First-principles data

Formula  Functional  Energy change from the start [eV]
Si: silicon with 1 Pt and 3 H added, in charge state +1, structure 42484d  r²SCAN  -1.03
HfO2: monoclinic HfO2 with 2 N added and 1 O removed, in charge state −2, structure f51c13  Ours   (PBEsol)  -2.52
(101̄0)-oriented GaN surface (atoms added: 4 Mg, atoms removed: 3 Ga, structure ID 991544)  Ours   (PBEsol)  0.02
SiC: 4H-SiC with 3 C added and 1 Si removed, structure 88b1b9  Ours   (PBEsol)  -3.30
BN: monolayer hexagonal BN with 3 C and 1 O added, and 3 B removed, structure 7c2741  Ours   (PBEsol)  -1.72
SiO2: α-quartz with 2 F and 2 H added, and 1 O removed, in charge state +2, structure 23dc87  Ours   (PBEsol)  -0.99
Ge: germanium with 1 B and 1 N added, and 3 Ge removed, in charge state −1, structure e9499f  Ours   (PBEsol)  -0.49
Ru: the Ru(0001) surface with 1 Cu, 1 O and 1 H added, structure d7cd70  Ours   (PBEsol)  -0.74